DFT results

TaIr (space group P21/m); DFT-r2SCAN; Re(ε) at 633 nm: 7.4; Im(ε) at 633 nm: 23
Ca3Al2TiSi3O13F2 (space group P-1); DFT-r2SCAN; electron density-of-states effective mass: 3.4 m_e; Nc at 300 K: 1.6e+20 per cm³; energy separation to the next conduction band: 0.04 eV; hole effective mass: 9.4 m_e; hole DOS mass mdh: 8.3 m_e; effective density of states in the valence band at 300 K: 6e+20 per cm³
KBiMgSe3 (potassium bismuth magnesium selenide) (space group P21/m); r2SCAN+rVV10; V/N: 30.6 Å³/atom
Ca4NiCo3Si8O24 (space group P1); r2SCAN+U; electron density-of-states effective mass: 31 m_e; Nc at 300 K: 4.4e+21 per cm³; separation between the lowest conduction band and the next one of the same spin: 0.00 eV; hole effective mass: 19 m_e; hole DOS mass mdh: 8.6 m_e; effective density of states in the valence band at 300 K: 6.3e+20 per cm³
Sc3Ru3SiSb2 (space group P-62m); DFT-r2SCAN; Sc 3d projected DOS at the Fermi level (states/eV per Sc atom): 0.21; Ru 4d projected DOS at the Fermi level (states/eV per Ru atom): 0.47; Si 3p projected DOS at the Fermi level (states/eV per Si atom): 0.11; Sb 5s projected DOS at the Fermi level (states/eV per Sb atom): 0.004; Sb 5p projected DOS at the Fermi level (states/eV per Sb atom): 0.089
Nb5Fe4Si4 (space group I4/m); DFT-r2SCAN (remark: metallic, and in good metals electrons carry most of the heat); bulk-to-shear modulus ratio: 1.94; P-wave velocity VP: 6.75 km/s; shear-wave speed cs: 3.73 km/s; mean sound velocity vm: 4.16 km/s; Debye characteristic temperature: 509 K; κL,min: 1.3 W m-1 K-1
Cs3Tm3PuS8 (cesium thulium plutonium sulfide) (space group R-3m); r2SCAN+rVV10; n(S 3p) per atom summed over filled states: 4.8; occupied S 3p band centre relative to the VBM: -1.78 eV
NiMnTe (nickel manganese telluride) (space group F-43m); DFT-r2SCAN; bulk elastic modulus: 104 GPa
CsKPb2Cl6 (cesium potassium lead chloride) (space group R3); r2SCAN+SOC; valence-band spin-splitting energy: 11 meV; spin-splitting coefficient αVB: 0.32 eV Å; conduction-band spin splitting: 150 meV; conduction-band spin-splitting constant α: 1.2 eV Å
ScNi5Zn7 intermetallic (space group Imm2); DFT-r2SCAN; ε″ (interband, 3 eV): 13; ε″ (interband, 5 eV): 5.6
MnPd12Pt3 (space group P4/mmm); DFT-r2SCAN; n(Mn 3d) per atom summed over filled states: 5.4; EF-referenced center of mass of the occupied Mn 3d partial DOS: -2.79 eV; n(Pd 4d) per atom summed over filled states: 9.3; EF-referenced center of mass of the occupied Pd 4d partial DOS: -2.67 eV; n(Pt 5d) per atom summed over filled states: 9.0; EF-referenced center of mass of the occupied Pt 5d partial DOS: -2.93 eV
Y6RhBi2 intermetallic (space group P-62m); r2SCAN+rVV10; plasma frequency ωp: 1.96 eV; vF,rms: 2.84 ×10⁵ m/s; ρ·λ: 40.3 ×10⁻¹⁶ Ω m²; minimum plasma frequency: 1.44 eV; ωp,max: 2.71 eV; ρλ along the most favorable axis: 23.9 ×10⁻¹⁶ Ω m²
YMg5Ir intermetallic (space group Cmcm); DFT-r2SCAN; shear modulus: 30.3 GPa; Young's modulus (Y): 77.2 GPa; Poisson coefficient: 0.27; calculated density: 4.39 g/cm³; modulus of hydrostatic compression: 56.4 GPa; universal anisotropic index: 1.1
Y5GaS9 (yttrium gallium sulfide) (space group P-1); r2SCAN+rVV10; hole effective mass at 15° from the normal to the ac plane: 0.72 m_e; hole mass 15° off [101]: 2.4 m_e; hole mass 20° off [10−1]: 5.2 m_e
MgZnF4 (magnesium zinc fluoride) (space group C2/m); r2SCAN+SOC; valence-band spin-splitting energy: 0.00 meV; spin-splitting coefficient αVB: 0.00 eV Å; conduction-band spin splitting: 0.00 meV; conduction-band spin-splitting constant α: 0.00 eV Å
LaTiPt2Al intermetallic (space group I-4m2); DFT-r2SCAN; ε″ (interband, 0.5 eV): 61; ε″ (interband, 0.75 eV): 61; ε″ (interband, 1 eV): 35; ε″ (interband, 1.25 eV): 24; ε″ (interband, 1.5 eV): 23; ε″ (interband, 2 eV): 21
CaNi2Fe(PO4)3 (space group Imma); r2SCAN+U; magnetization M: 0.00 Bohr magnetons per atom
KMoO3F (space group P21/m); DFT-r2SCAN; n(K 3p) per atom summed over filled states: 6.0; occupied K 3p band centre relative to the VBM: -10.15 eV; n(Mo 4d) per atom summed over filled states: 3.3; occupied Mo 4d band centre relative to the VBM: -3.62 eV; n(O 2p) per atom summed over filled states: 4.7; occupied O 2p band centre relative to the VBM: -1.91 eV
HfTiCSb (space group P-3m1), 121Sb Mössbauer spectrum; DFT-r2SCAN; antimony isomer shift referenced to InSb: 0.19 mm/s; Sb Mössbauer quadrupole coupling constant e²qQ: 9.20 mm/s; Sb-site Vzz: -21.0 ×10²¹ V/m²; asymmetry parameter η of the Sb EFG tensor: 0.00
KBiZn2Cl8 (potassium bismuth zinc chloride) (space group R-3); r2SCAN+rVV10; n(K 3p) per atom summed over filled states: 6.0; occupied K 3p band centre relative to the VBM: -12.00 eV; n(Bi 6s) per atom summed over filled states: 2.0; occupied Bi 6s band centre relative to the VBM: -9.27 eV; n(Bi 6p) per atom summed over filled states: 1.8; n(Zn 3d) per atom summed over filled states: 10
Y3ScP4 (yttrium scandium phosphide) (space group P2/c); DFT-r2SCAN; Bader volume averaged over Y sites: 14.8 Å3; Bader volume averaged over Sc sites: 11.2 Å3; Bader volume averaged over P sites: 30.0 Å3
CaYAgTe2S (space group Cmcm); r2SCAN+rVV10; distance between the nearest silver and sulfur atoms: 2.56 Å; distance between the nearest silver and tellurium atoms: 2.76 Å; distance between the nearest yttrium and sulfur atoms: 2.87 Å; distance between the nearest calcium and sulfur atoms: 2.93 Å
beta-hafnium chloronitride; r2SCAN+SOC; valence-band spin-splitting energy: 0.00 meV; spin-splitting coefficient αVB: 0.00 eV Å; conduction-band spin splitting: 0.00 meV; conduction-band spin-splitting constant α: 0.00 eV Å
LaMg5 intermetallic (space group P6/mmm); DFT-r2SCAN; plasma frequency ωp: 3.50 eV; vF,rms: 4.87 ×10⁵ m/s; ρ·λ: 20.9 ×10⁻¹⁶ Ω m²; minimum plasma frequency: 3.10 eV; ωp,max: 4.18 eV; ρλ along the most favorable axis: 14.6 ×10⁻¹⁶ Ω m²